Simulation summary

| Crystal | Symmetry | Case | Method | Remark | Result |
|---|---|---|---|---|---|
| gaseous Ir(OH) | - | name: hydroxoiridium | r²SCAN-D4//ωB97X-D3(BJ) | the singlet is spin-contaminated, so the true gap is probably about twice this | ΔE_elec(singlet − triplet) 0.26 eV |
| RhSi | #198 | suspended (111)-oriented film, 0.81 nm in thickness,, 12-atomic-layer slab, asymmetrically terminated, top ending in Rh and truncated 0.81 Å above the next Si layer, 300 K, J ∥ [1-21] | RPBE on rescaled r²SCAN geometries | not checked against measurements; very sensitive to the Fermi level | Sharvin conductance per unit width with EF shifted by -0.2 eV 2.76 G₀/nm; Sharvin conductance per unit width with EF shifted by -0.1 eV 3.66 G₀/nm; Sharvin conductance per unit width with EF shifted by +0.1 eV 1.02 G₀/nm; Sharvin conductance per unit width with EF shifted by +0.2 eV 0.150 G₀/nm |
| Mn at the Σ5 (310)[001] symmetric tilt grain boundary in fcc Ir | - | substituting on the most open Ir site, one solute atom per 0.94 nm² | r²SCAN | this method missed its lab check | energy of the segregated solute minus that of the solute on a substitutional site in bulk Ir -0.23 eV |
| amorphous MoO3 with 4.1 × 10¹⁴ OH/cm² (model of Mo native oxide) | - | reaction Ru(tmm)(CO)3 → Ru(tmm)(CO)2* + CO (Ru(tmm)(CO)3 = tricarbonyl(trimethylenemethane)ruthenium) at a full inhibitor layer of acetic acid (bound by AcOH + OH* → C2H3O2* + H2O; 4.1 per nm²), less one molecule per cell,, 1.46 nm² supercell | r²SCAN+rVV10 | not checked against measurements; a structure isn't fully relaxed; from a constrained structure, not a true saddle; one patch of a glass that a learned potential made; the reference layer relaxed to a lower form | TS energy relative to separated reactants 1.21 eV; surface reaction barrier starting from the adsorbed state 1.78 eV; shift of the transition-state energy by the inhibitor, inhibited less uninhibited surface, each at its best site 0.05 eV |
| reaction Mo(N(CH3)2)* → Mo(CH3NCH2)* + H* on Mo(110) | - | - | r²SCAN+rVV10//rev-vdW-DF2 | the same calculation in rev-vdW-DF2 missed its lab check | forward barrier Ea,fwd, referenced to the adsorbed reactant 0.70 eV |
| the gas-phase reaction P(SiH3)3 → P(SiH3)2 + SiH3 | - | - | CCSD(T)//PBE0-D3(BJ) | - | bond strength as the dissociation enthalpy at T = 298 K 306.5 kJ/mol |
| N(CH3)3* on Rh(111) | - | - | detailed balance with unit sticking on rev-vdW-DF2 | this method missed its lab check on binding energies | base-10 logarithm of the desorption rate constant in s⁻¹ at 200 °C 3.6; base-10 logarithm of the desorption rate constant in s⁻¹ at 300 °C 5.9; base-10 logarithm of the desorption rate constant in s⁻¹ at 400 °C 7.5 |
| cubic zinc-blende GaN with 16.7% of the cations substituted by Ca and 16.7% by Zr | - | zero external stress, random alloy modelled by one Ga32Ca8Zr8N48 SQS | GGA-PBEsol | not checked against measurements | unit-cell dimension a 4.692 angstrom |